Computed values

* Zr2TiCu (P4/mmm): DFT-r2SCAN lowest optical phonon frequency at Γ (imaginary shown as negative) 112.4 cm⁻¹
* ordered In0.5Ga0.5S0.75Se0.25 (P3m1): PET-MAD-S 1.6+D3(BJ) (machine-learned potential) volume 24.5 A^3/atom
* CaNiGa6 (P4/mmm): BLYP density of states within about 0.2 eV of the Fermi energy 0.287 states/eV per atom
* LuTaP2 (P63/mmc): SevenNet-0 (machine-learned potential) single-crystal elastic constant C44 56.69 GPa, isotropic Poisson ratio (VRH) 0.416, longitudinal acoustic velocity (polycrystalline average) 3.870 km s⁻¹, isotropic aggregate V_S 1.469 km s⁻¹, θ_D from the mean sound velocity 191.8 K